Computed values

Task: estimate the transition-state theory on optB88-vdW//r2SCAN+rVV10 result for the reaction HfCl4 → HfCl3* + Cl* at a full inhibitor layer of benzoic acid (bound by PhCOOH → C7H5O2* + ½ H2; 2.0 per nm²) on bare W(110) (1.48 nm² cell, gas at 10 Pa) (remark: not checked against measurements; from a constrained structure, not a true saddle; no saddle was found; the inhibitors move aside, over an unknown barrier; with estimated vibrations).
Answer: log10 of the forward rate per site in s⁻¹ at 250 °C, ignoring the reverse reaction 4.1

Q: What does transition-state theory on r2SCAN+rVV10 give for the reaction Ru(EtCp)(dmpd) → C14H19Ru* + H* (by C-H scission; Ru(EtCp)(dmpd) = (2,4-dimethylpentadienyl)(ethylcyclopentadienyl)ruthenium) at a full inhibitor layer of 3-hexyne (bound by hexyne → C6H9* + ½ H2; 2.7 per nm²) on bare Cu(111) (1.48 nm² cell, gas at 10 Pa) (remark: not checked against measurements; an unconfirmed saddle; the inhibitors move aside, over an unknown barrier; with estimated vibrations)?
A: The Arrhenius activation energy of the reaction from the adsorbed state at 250 °C is 1.65 eV, the log10 of the frequency factor for reaction of the adsorbed molecule in s⁻¹ at 250 °C is 14.1, the log10 k_fwd (k_fwd in s⁻¹, adsorbed reactant) at 250 °C is -1.9 and the log10 of the reaction probability per surface collision at 250 °C is -15.6.

Task: estimate the transition-state theory on optB88-vdW//r2SCAN+rVV10 result for the reaction [C2H5S]* + MoCl5 → Cl* + [C2H5S]MoCl4* at a full inhibitor layer of diethyl sulfide (bound by Et2S → C2H5S* + C2H5*; 2.2 per nm²) on TiN (100), bare (at a gas pressure of 10 Pa, in a 1.78 nm² simulation cell) (remark: not checked against measurements; from a constrained structure, not a true saddle; no saddle was found; with estimated vibrations).
Answer: log10 of the forward rate per site in s⁻¹ at 400 °C, ignoring the reverse reaction 4.1

Q: What does transition-state theory on r2SCAN+rVV10 give for the reaction Hf(NMe2)4 → HfC8H24N4(H)* (in which the surface's O-H bond parts, with what it took from the surface in brackets; Hf(NMe2)4 = tetrakis(dimethylamido)hafnium) at a full inhibitor layer of FC6H4NH2 (bound by FC6H4NH2 + OH* → C6H5NF* + H2O; 3.3 per nm²) on amorphous HfO2 surface with an OH density of 6.7 nm⁻² (at a gas pressure of 10 Pa, in a 1.19 nm² simulation cell) (remark: not checked against measurements; one patch of a glass that a learned potential made; the product can fall back, so it assumes a further step that takes 1 s; with estimated vibrations)?
A: The common logarithm of the net per-site reaction rate in s⁻¹ at 150 °C, competition from other reactions ignored is -12.6, the common logarithm of the net per-site reaction rate in s⁻¹ at 250 °C, competition from other reactions ignored is -14.2 and the common logarithm of the net per-site reaction rate in s⁻¹ at 350 °C, competition from other reactions ignored is -15.2.

Q: What does ωB97M-V//r2SCAN+rVV10 give for the reaction O-H* + Ru(tmm)(CO)3 → O-Ru(CO)3(tmm·H)* (Ru(tmm)(CO)3 = tricarbonyl(trimethylenemethane)ruthenium) at a full inhibitor layer of phenylphosphonic acid (bound by PhPO3H2 + OH* → PC6H6O3* + H2O; 3.4 per nm²) on amorphous SiO2 surface with an OH density of 4.1 nm⁻² (cell footprint 1.45 nm²) (remark: not checked against measurements; a surface atom is drawn up, over an unknown barrier; from a constrained structure, not a true saddle; one patch of a glass that a learned potential made; the slab has a lower form)?
A: The apparent activation energy relative to the separated reactants is 4.04 eV, the E_a from the adsorbed state is 4.69 eV and the ΔE‡ shift of the TS level by the inhibitor (inhibited − uninhibited, best site on each) is 3.91 eV.

Q: What does rev-vdW-DF2//r2SCAN+rVV10 give for bis(cyclopentadienyl)nickel adsorbed on a full inhibitor layer of aniline (bound by aniline → C6H6N* + ½ H2; 1.9 per nm²) on bare Ru(0001) (1.57 nm² cell) (remark: not checked against measurements)?
A: The adsorption energy for molecular (undissociated) adsorption, negative if favourable is -0.75 eV.